ordered Zr0.75Ti0.25N [R-3m], Al_i / r²SCAN / E_b of one added Al atom -5.61 eV / single-Al insertion potential -1.87 V / partial atomic volume of a single added Al atom 19.5 Å³ / change in total magnetization of the cell upon insertion of one Al atom 0.00 μ_B
CrB-type ZrSi, Al_i / r²SCAN / E_b of one added Al atom -4.90 eV / single-Al insertion potential -1.63 V / partial atomic volume of a single added Al atom 21.6 Å³ / change in total magnetization of the cell upon insertion of one Al atom 0.00 μ_B
CoAl3 [C2/m], interstitial Al / r²SCAN / E_b of one added Al atom 0.19 eV / single-Al insertion potential 0.06 V / partial atomic volume of a single added Al atom 6.1 Å³ / change in total magnetization of the cell upon insertion of one Al atom 0.00 μ_B
Cr5N6 [P6_3/mcm], Al_i / r²SCAN (remark: may include the filling of a band) / E_b of one added Al atom 1.88 eV / single-Al insertion potential 0.63 V
HfNb5C6 [C2/m], Al_i / r²SCAN / E_b of one added Al atom -6.00 eV / single-Al insertion potential -2.00 V / partial atomic volume of a single added Al atom 19.9 Å³ / change in total magnetization of the cell upon insertion of one Al atom 0.00 μ_B
YMg4Pd [Pmma], Al_i / r²SCAN (remark: with one Pd atom pushed out of its site, with the framework broken) / E_b of one added Al atom -0.56 eV
thortveitite-type Sc2Ge2O7 [C2/m], Al_i / r²SCAN (remark: with one Ge atom pushed out of its site, with the framework broken) / E_b of one added Al atom 0.05 eV
ordered NiGe0.25Si0.75 [P2_1/m], Al_i / r²SCAN (remark: with one Ni atom pushed out of its site, with the framework broken) / E_b of one added Al atom -1.65 eV